Calculated properties

amorphous SiO2 with 4.1 OH per nm², tetraisopropoxohafnium adsorbed on a full inhibitor layer of (dimethylamino)trimethylsilane (bound by SiMe3(NMe2) + H* → SiC3H9* + C2H7N; 2.8 per nm²), 1.45 nm² cell; transition-state theory on ωB97M-V//r2SCAN+rVV10 (remark: not checked against measurements; one patch of a glass that a learned potential made; the slab has a lower form; with estimated vibrations); Arrhenius activation energy of molecular desorption (250 °C): 0.83 eV; log10 of the rate constant of molecular desorption in s⁻¹ (150 °C): 10.0; log10 of the rate constant of molecular desorption in s⁻¹ (250 °C): 11.9